First-principles data

Q: What does PBE+D3(BJ) give for a free-standing 2D crystal of 2H-lead iodide (layer count 2)?
A: The effective mass of electrons is 0.26 mₑ.

Task: estimate the DFT (PBE) result for zinc metastannate (C2/m).
Answer: effective mass of electrons 0.21 mₑ

Task: estimate the mBJ result for ordered MgTe0.25S0.25Se0.5 (#10).
Answer: effective mass of electrons 0.31 mₑ

Task: estimate the DFT-LDA result for ZrSnS$_4$ (Imma) (remark: doubtful: the gap is so narrow that the bands may be inverted).
Answer: effective mass of electrons 0.52 mₑ

Q: What does r2SCAN meta-GGA give for Al$_3$PAs$_2$ (I$\bar{4}$m2) (remark: doubtful)?
A: The effective mass of electrons is 0.32 mₑ.

Task: estimate the DFT (PBE) result for GaAl$_4$As$_5$ (Cm) (remark: doubtful).
Answer: effective mass of electrons 0.33 mₑ

Task: estimate the r2SCAN meta-GGA result for a free-standing 2D crystal of ZrSn$_2$Se$_6$.
Answer: effective mass of electrons 0.53 mₑ

Task: estimate the revPBE result for a free-standing 2D crystal of HfSnMoS$_6$ (remark: doubtful: the gap is so narrow that the bands may be inverted).
Answer: effective mass of electrons 0.43 mₑ

Task: estimate the DFT (PBE) result for BaSrZrSnO$_6$ (I$\bar{4}$).
Answer: effective mass of electrons 0.48 mₑ

Task: estimate the AM05 result for ScIn$_2$Y$_3$Al$_6$N$_{12}$ (P31m).
Answer: effective mass of electrons 0.26 mₑ

Task: estimate the rev-vdW-DF2 result for CdHgZn$_3$S$_5$ (R3m).
Answer: effective mass of electrons 0.11 mₑ

Q: What does WC give for Cd2SeS (P-4m2)?
A: The effective mass of electrons is 0.07 mₑ.

Q: What does r2SCAN meta-GGA give for Sc$_2$TaNbO$_8$ (P2)?
A: The effective mass of electrons is 2.01 mₑ.

Task: estimate the r2SCAN meta-GGA result for Ba$_4$Sn$_3$PbS$_8$ (P1) (remark: doubtful).
Answer: effective mass of electrons 0.62 mₑ

Task: estimate the vdW-DF-C09 result for a sheet of In2SeS (P3m1) (1 layer).
Answer: effective mass of electrons 0.21 mₑ

Task: estimate the DFT (PBE) result for Mg2Sc2InGaC4 (I-42m).
Answer: effective mass of electrons 0.22 mₑ

Task: estimate the r2SCAN meta-GGA result for Ba$_4$Zr$_2$HfPbO$_{12}$ (I4/mmm) (remark: doubtful).
Answer: effective mass of electrons 0.62 mₑ

Q: What does PBE+D3(BJ) give for a free-standing 2D crystal of PbGeAs$_2$ (Cm) (thickness 1 layer)?
A: The effective mass of electrons is 0.19 mₑ.

Q: What does DFT (PBE) give for Mn$_2$BiSbSe$_4$I$_2$ (Cm)?
A: The effective mass of electrons is 0.96 mₑ.

Task: estimate the PBE+D3(BJ) result for a free-standing 2D crystal of bulk Janus 3R-MoSSe (layer count 2) (remark: doubtful).
Answer: effective mass of electrons 0.55 mₑ

Q: What does DFT (PBE) give for Mg$_4$Ti$_2$SiGeO$_{12}$ (R3)?
A: The effective mass of electrons is 1.51 mₑ.

Q: What does PBE+D3(BJ) give for PbGeSi$_4$N$_8$ (Pm)?
A: The effective mass of electrons is 0.60 mₑ.

Q: What does DFT (PBE) give for NaLiSeS (P3m1)?
A: The effective mass of electrons is 0.34 mₑ.

Task: estimate the DFT (PBE) result for YInGa$_4$Sc$_2$N$_8$ (I$\bar{4}$m2).
Answer: effective mass of electrons 0.24 mₑ